DFT results

- Ni4Sb2Y [P42/mnm, tetragonal], (100) surface plane, film 3.7 angstroms in thickness: DFT (r2SCAN) mean distance to the nearest neighbour 2.436 Å, distance between the film's outermost nuclei 3.351 Å, shortest distance between two atoms 2.280 Å
- CuScSrTe3 [Cmcm, orthorhombic], (110) surface plane, film 8.0 angstroms in thickness: GAM ionization potential 4.5 eV